Simulation summary

DFT (LDA) run on HfZr₂N₃ (I4/mmm), V_Hf (q = 0) center, 30 atoms/cell finished: density of states within about 0.4 eV of the Fermi level = 0.265 states/eV per atom
DFT-PBEsol run on CSi₇ (P-4m2) finished: density of states within about 0.4 eV of the Fermi level = 0.089 states/eV per atom
DFT-PBE run on Li₂Sn₅ (P4/mbm), Bi_Sn center (site 2 of 2), 5% Bi-doped (remark: doubtful) finished: density of states within about 0.4 eV of the Fermi level = 0.395 states/eV per atom
DFT-r2SCAN run on InGa₂SbBi₂ (P3m1), V_Bi (q = 0) center (next to 3 Ga and 1 In), 24 atoms/cell finished: density of states within about 0.4 eV of the Fermi level = 0.206 states/eV per atom
DFT-PBEsol run on NbRu3 (P4/mmm), under -1.6% of biaxial strain in the (001) plane finished: density of states within about 0.4 eV of the Fermi level = 1.064 states/eV per atom
DFT-PBE run on Au (Fm-3m), neutral B interstitial, 27-atom cell (remark: doubtful) finished: density of states within about 0.4 eV of the Fermi level = 0.282 states/eV per atom
PBE+D3(BJ) run on ZrMoS₄ (R3m) (remark: doubtful) finished: density of states within about 0.4 eV of the Fermi level = 0.203 states/eV per atom
DFT-PBEsol run on MoAlB MAB phase, V_Mo (q = 0) center, 30 atoms/cell finished: density of states within about 0.4 eV of the Fermi level = 0.288 states/eV per atom
rSCAN run on WSiC₂ (P3m1), V_Si (q = 0) center (site 1 of 2), 32 atoms/cell finished: density of states within about 0.4 eV of the Fermi level = 0.366 states/eV per atom
DFT-r2SCAN run on NbMoS₃Se (P3m1) finished: density of states within about 0.4 eV of the Fermi level = 0.348 states/eV per atom
DFT-PBEsol run on HfZrTi₂NbN₅ (Imm2) finished: density of states within about 0.4 eV of the Fermi level = 0.400 states/eV per atom, energy of mixing from HfTi3NbN5 and HfZr3NbN5 in the Imm2 structure = 19.04 meV/atom
DFT-PBE run on Si₅C (C2/m), V_Si (q = 0) center (site 4 of 5), 24 atoms/cell finished: density of states within about 0.4 eV of the Fermi level = 0.197 states/eV per atom
AM05 run on cuprostibite (Cu₂Sb) finished: density of states within about 0.4 eV of the Fermi level = 0.288 states/eV per atom
PBE+D3(BJ) run on TaNbSSe3 (P3m1), neutral Ta vacancy, 24-atom cell finished: density of states within about 0.4 eV of the Fermi level = 0.585 states/eV per atom
revPBE run on Mo₂Pt₃Au₃ (P4mm) finished: density of states within about 0.4 eV of the Fermi level = 1.537 states/eV per atom
GFN1-xTB (tight binding) run on MoSi₃C₄ (P3m1), Si_Mo (q = 0) center, 32 atoms/cell (remark: doubtful: the average over energy may be far from the value at the Fermi level itself, and can even change the other way) finished: density of states within about 0.4 eV of the Fermi level = 0.216 states/eV per atom
DFT-PBE run on AlCu (R-3m), Nᵢ (q = 0) center, 32 atoms/cell finished: density of states within about 0.4 eV of the Fermi level = 0.320 states/eV per atom
DFT-PBEsol run on MoSeTe (Pnma) finished: density of states within about 0.4 eV of the Fermi level = 0.336 states/eV per atom
DFT (LDA) run on Cr₃NiSb₄ (P-3m1), As_Sb center (next to 6 Cr), 25% As-doped finished: density of states within about 0.4 eV of the Fermi level = 0.778 states/eV per atom, spin polarisation near the Fermi level = 6.41 %, net spin moment of the cell = 7.269 μB, largest spin moment on one atom = 2.307 μB
DFT-PBE run on Sc (Fm-3m) finished: density of states within about 0.4 eV of the Fermi level = 1.874 states/eV per atom, shear modulus (Hill average) = 21.62 GPa, Young's modulus (Hill average) = 57.02 GPa, elastic constant C11 = 70.08 GPa, elastic constant C12 = 43.53 GPa, elastic constant C44 = 29.98 GPa; vs lab value: Sc (P63/mmc): shear modulus = 29.4 GPa (298 K), Young's modulus = 75.5 GPa (296 K, low reliability)
optB88-vdW run on YNbB₄ (Pmmm), Hf_Nb center, 1 out of 4 finished: density of states within about 0.4 eV of the Fermi level = 0.140 states/eV per atom
GFN1-xTB (tight binding) run on Ge₂SiC (Pmm2), P_C center, 6.25% P-doped (remark: doubtful: the cells may differ in a second way, such as a distortion that only some of them made, so their differences needn't come from the stated change) finished: density of states within about 0.4 eV of the Fermi level = 0.079 states/eV per atom
DFT-PBE run on Pd₃In₂PCl (R3m) finished: density of states within about 0.4 eV of the Fermi level = 0.399 states/eV per atom
DFT-r2SCAN run on AgInTe₂ (R3m), V_In (q = 0) center, 28 atoms/cell finished: density of states within about 0.4 eV of the Fermi level = 0.341 states/eV per atom